Calculated properties

Co70B15Nb8Zr7 glass was studied in DFT (r2SCAN) (remark: a learned potential made the glass), where its density equals 8.309 g/cm³, its mean coordination equals 12.2, its mean bond length equals 2.525 Å and its formation energy equals -0.0376 eV/atom.
Within a learned potential, amorphous As24Ge12Se64 is found to have a density of 4.110 g/cm³, a number density of 32.05 atoms/nm³ and a mean coordination of 2.487.
Ag8Sb5Te87 glass was studied in r²SCAN+rVV10 (remark: a learned potential made the glass), where its density equals 6.096 g/cm³, its Young's modulus equals 23.3 GPa, its mean coordination equals 2.78, its mean bond length equals 2.877 Å and its formation energy equals 0.0949 eV/atom.
amorphous La35Ti35Nb30 oxide was studied in r²SCAN+rVV10 (remark: a learned potential made the glass), where its density equals 5.161 g/cm³, its Young's modulus equals 94.6 GPa, its mean coordination of the cations equals 6.38, its mean bond length equals 2.205 Å and its formation energy equals -3.38 eV/atom.